{"compound": "clean Co(0001)", "system": "ordered monolayer of the thiol C11H24OS (R-SH → RS* + ½ H2, R = 11-hydroxyundecyl), molecular coverage 5.44 nm⁻², 2 per periodic cell", "method": "optB88-vdW on rev-vdW-DF2 geometries", "remark": "not checked against measurements; uncertain by about 0.2 μB", "ΔM_spin of the FM slab upon adsorption [μB per molecule]": -0.5}